| formula | space group | functional | average volume per atom [Å³ per atom] |
|---|---|---|---|
| YBe2B2 | I4/mmm | r2SCAN | 10.5 |